Calculated properties

A surface Cu atom (bonded to 8 Cu, and to C of the adsorbate; 0.1 Å above the adsorbate-free surface's top heavy atom; one of 4 alike) beside intact adsorbed Mo(CO)6 on uncovered (100) face of copper (coverage 0.99 per nm²) was studied in PBEsol ΔSCF on r²SCAN+rVV10 geometries (remark: its lab check passed, but had no case like this; at best metastable, as a reacted form is lower), where its Cu 2p3/2 binding energy (referenced to the Fermi level, calibrated to one measured line) equals 933.10 eV and its Cu 2p3/2 core-level shift with respect to the substrate line equals 0.29 eV.

Within r²SCAN ΔSCF on r²SCAN+rVV10 geometries, a surface Cu atom (bonded to 2 O, and to Si of the adsorbate; 0.3 Å below the adsorbate-free surface's top heavy atom) beside reacted Si2H6 (split into SiH3 (on Cu and O) and SiH3 (on Cu)) on clean Cu2O(111) surface (coverage 0.81 per nm²) (remark: its lab check passed, but had no case like this; another termination may be more stable; the surface is metastable, as it has a lower form; includes a rearrangement of the slab; its calibration, in a metal, may not carry over; other products may be lower; less sure for a transition metal in a compound) is found to have an EB(Cu 2p3/2) (adsorbate-free surface E_vac = 0, calibrated to one experimental line) of 937.76 eV.